PBEsol on HSE06 geometries predicts that Ag on Si's site next to interstitial H in diamond cubic Si (Fd-3m) (charge 0, spin 1, about C3v symmetry, nucleus: H with 1 Si at 1.49 Å and 1 Ag at 1.96 Å, part of the defect, 3.16 Å from the atom with the most spin) (remark: not fully relaxed) has an A_iso(¹H) of -0.57 MHz, a ¹H dipolar hyperfine coupling T (A∥ = a_iso + 2T) of 0.59 MHz and a net spin within the atom's Voronoi cell of 0.032 electrons.